{"formula": "C16H12CuN8", "sg": "C2/c, no. 15", "xc": "r2SCAN+rVV10", "mh at 8° to the (100) plane normal [m₀]": 7.8}
{"formula": "C8H16CoO12", "sg": "P-1", "xc": "r2SCAN+U+rVV10", "electric field gradient Vzz at Co [×10²¹ V/m²]": -9.80, "Co-site field-gradient asymmetry parameter": 0.91, "unsigned quadrupole coupling constant (QCC) of Co [MHz]": 99.5, "maximum cobalt nuclear quadrupole resonance (NQR) frequency [MHz]": 19.4}
{"formula": "La2MgRh4As3", "sg": "P-4m2, no. 115", "xc": "r2SCAN", "n(As 4s) per atom summed over filled states": 1.5, "arsenic 4s band centre (filled states only, Fermi level at zero) [eV]": -11.97, "n(As 4p) per atom summed over filled states": 3.6, "arsenic 4p band centre (filled states only, Fermi level at zero) [eV]": -4.28}
{"formula": "La7SbSe5", "sg": "Cmcm, no. 63", "xc": "r2SCAN+rVV10", "avg. Bader charge (La) [e]": 1.37, "avg. Bader charge (Sb) [e]": -1.92, "avg. Bader charge (Se) [e]": -1.54}
{"formula": "Cs2EuP2O7", "sg": "C2/c", "xc": "r2SCAN", "electron effective mass [m₀]": 0.49}
{"formula": "ZnSiF6", "sg": "R-3", "xc": "r2SCAN", "Pugh's ratio B/G": 1.00, "longitudinal wave speed cL [km s⁻¹]": 4.84, "sound velocity vT (shear mode) [km s⁻¹]": 3.17, "Debye sound velocity vD [km s⁻¹]": 3.47, "θD [K]": 464, "κL,min [W/m·K]": 1.3}
{"formula": "Sc6HfZr3", "sg": "P21/m, no. 11", "xc": "r2SCAN", "net spin moment μS from a spin-orbit calculation [μB per formula unit]": 1.89}
{"formula": "EuAu5In", "sg": "I-4m2", "xc": "HSE06", "theoretical bandgap energy [eV]": 0.0}
{"formula": "Li4PbPdO6", "sg": "C2", "xc": "r2SCAN", "ΔE(VB1–VB2) [eV]": 0.13}
{"formula": "WCrRh6", "sg": "P4/mmm, no. 123", "xc": "r2SCAN", "W 5d projected DOS at the Fermi level (states/eV per W atom)": 0.50, "Cr 3d projected DOS at the Fermi level (states/eV per Cr atom)": 1.27, "Rh 4d projected DOS at the Fermi level (states/eV per Rh atom)": 0.68}
{"formula": "Y2Pt4GaGe3", "sg": "P-4m2, no. 115", "xc": "r2SCAN", "bandwidth of hyperbolic dispersion [eV]": 0.00, "mean interband ε″ (800–2500 nm)": 31}
{"formula": "C10H8F2O2", "sg": "P-1, no. 2", "xc": "r2SCAN+rVV10", "n(F 2p) per atom summed over filled states": 5.3, "fluorine 2p band centre (filled states only, valence band top at zero) [eV]": -5.25}
{"formula": "C12H16NiO2S8", "sg": "P-1, no. 2", "xc": "r2SCAN+rVV10", "B0 [GPa]": 12}
{"formula": "Mg3Au3Ga2", "sg": "C2/m, no. 12", "xc": "r2SCAN", "n(Au 5d) per atom summed over filled states": 9.8, "gold 5d band centre (filled states only, Fermi level at zero) [eV]": -5.18, "n(Ga 4s) per atom summed over filled states": 1.4, "gallium 4s band centre (filled states only, Fermi level at zero) [eV]": -6.03, "n(Ga 4p) per atom summed over filled states": 2.4, "gallium 4p band centre (filled states only, Fermi level at zero) [eV]": -3.93}
{"formula": "RbClF2", "sg": "P63/mmc, no. 194", "xc": "r2SCAN", "formation energy relative to the convex hull [meV atom⁻¹]": 19, "cohesive energy of the solid [eV per atom]": 2.76, "calculated density [g cm⁻³]": 2.55}
{"formula": "Ba2LaIn2Bi4", "sg": "C2/m, no. 12", "xc": "r2SCAN+rVV10", "indium 5s band centre (filled states only, Fermi level at zero) [eV]": -5.67, "n(In 5p) per atom summed over filled states": 1.8, "n(Bi 6s) per atom summed over filled states": 1.7, "bismuth 6s band centre (filled states only, Fermi level at zero) [eV]": -11.11, "n(Bi 6p) per atom summed over filled states": 3.9, "bismuth 6p band centre (filled states only, Fermi level at zero) [eV]": -2.51}
{"formula": "SrEuVO2Br2", "sg": "I4mm, no. 107", "xc": "HSE06", "largest absolute integrated magnetization in any Eu atomic sphere [μB]": 6.82, "largest absolute integrated magnetization in any V atomic sphere [μB]": 2.12}
{"formula": "DyPdSn", "sg": "Pnma, no. 62", "xc": "r2SCAN", "remark": "4f levels left out", "theoretical band gap in the presence of spin-orbit coupling [eV]": 0.00}
{"formula": "MgMnGe2O6", "sg": "P21/c, no. 14", "xc": "r2SCAN+U", "electron density-of-states effective mass [m₀]": 0.38, "effective DOS Nc (T = 300 K) [cm^-3]": 6e+18, "gap to the next-higher conduction band in the same spin channel [eV]": 1.43, "mh [m₀]": 5.1, "hole density-of-states effective mass [m₀]": 7.1, "valence band effective density of states Nv at room temperature [cm^-3]": 4.7e+20}
{"formula": "BaBeH4", "sg": "P42/nmc, no. 137", "xc": "r2SCAN", "n(Ba 5p) per atom summed over filled states": 6.0, "barium 5p band centre (filled states only, valence band top at zero) [eV]": -11.15, "n(H 1s) per atom summed over filled states": 1.2, "hydrogen 1s band centre (filled states only, valence band top at zero) [eV]": -1.73}
{"formula": "Ca2RhP", "sg": "Amm2", "xc": "r2SCAN", "maximum ρλ over the transport axes [×10⁻¹⁶ Ω m²]": 97.4}
{"formula": "Zr4Mo2C3P3", "sg": "C2/c", "xc": "r2SCAN", "Zr 4d projected DOS at the Fermi level (states/eV per Zr atom)": 0.38, "Mo 4d projected DOS at the Fermi level (states/eV per Mo atom)": 0.65, "C 2p projected DOS at the Fermi level (states/eV per C atom)": 0.067, "P 3p projected DOS at the Fermi level (states/eV per P atom)": 0.086}
{"formula": "C22H16Cl2CuN8O8", "sg": "P-1, no. 2", "xc": "r2SCAN+rVV10", "V/N [Å^3/atom]": 10}
{"formula": "Rh2Pt2Zn", "sg": "C2/m, no. 12", "xc": "r2SCAN", "Drude plasma energy ħΩ_p [eV]": 3.57, "rms electron group velocity at EF [×10⁵ m/s]": 2.88, "interconnect figure of merit ρλ [×10⁻¹⁶ Ω m²]": 11.7, "ωp,min [eV]": 3.11, "max. plasma freq. [eV]": 4.13, "ρλ product along the best axis [×10⁻¹⁶ Ω m²]": 8.89}
{"formula": "Sc5Co5Ga", "sg": "Cmcm", "xc": "r2SCAN", "enthalpy of formation [eV per atom]": -0.3}
{"formula": "Mn5FeGe3", "sg": "P63/mcm, no. 193", "xc": "r2SCAN", "avg. Bader charge (Mn) [e]": 0.45, "avg. Bader charge (Fe) [e]": 0.05, "avg. Bader charge (Ge) [e]": -0.76}
{"formula": "Tl2BiCuCl6", "sg": "I4mm, no. 107", "xc": "r2SCAN+rVV10", "enthalpy of formation [eV per atom]": -1.1}
{"formula": "NaAu(CN3S2)2·3H2O", "sg": "P-1, no. 2", "xc": "r2SCAN+rVV10", "electron density-of-states effective mass [m₀]": 4.6, "effective DOS Nc (T = 300 K) [cm^-3]": 2.4e+20, "energy distance from the lowest conduction band to the next [eV]": 0.04, "mh [m₀]": 7.5, "hole density-of-states effective mass [m₀]": 7.7, "valence band effective density of states Nv at room temperature [cm^-3]": 5.4e+20}
{"formula": "Sr2Pt4AgIn3", "sg": "P-4m2, no. 115", "xc": "r2SCAN", "avg. Bader charge (Sr) [e]": 1.43, "avg. Bader charge (Pt) [e]": -1.07, "avg. Bader charge (Ag) [e]": -0.11, "avg. Bader charge (In) [e]": 0.51}
{"formula": "Ba2PdOsO6", "sg": "C2/m, no. 12", "xc": "r2SCAN", "V/N [Å^3/atom]": 15}
{"formula": "MgIn2SnO6", "sg": "R3", "xc": "HSE06", "theoretical bandgap energy [eV]": 3.5}
{"formula": "Na3OsCl8", "sg": "C222", "xc": "r2SCAN+rVV10", "electron density-of-states effective mass [m₀]": 7.5, "effective DOS Nc (T = 300 K) [cm^-3]": 5.2e+20, "gap to the next-higher conduction band in the same spin channel [eV]": 0.00, "mh [m₀]": 2.5, "hole density-of-states effective mass [m₀]": 9.1, "valence band effective density of states Nv at room temperature [cm^-3]": 6.9e+20}